Simulation summary

Si8C2Sn5Ge in Amm2 was studied in PET-OMAD-S (machine-learned potential) (remark: doubtful: the cell and its end members may not have kept one structure), where its energy of mixing ΔE_mix (reference states: Si4CGe3 and Si4CSn3, both in space group Pmm2) equals 24.43 meV per atom.